Task: estimate the CCSD(T)//ωB97X-D3(BJ) result for the ligand redistribution HfCl4(g) + Al(C2H5)3(g) → Hf(C2H5)Cl3(g) + Al(C2H5)2Cl(g) (remark: not checked against measurements).
Answer: Δ_rH(298 K) 6.7 kJ/mol